Simulation summary

## CuAl2 (I4/mcm), Zr on Cu's site
r²SCAN results
magnetic moment of Zr: 0.0 μB
relaxation volume: 20.4 Å³
shortest Zr-Cu distance: 2.61 Å
shortest Zr-Al distance: 2.64 Å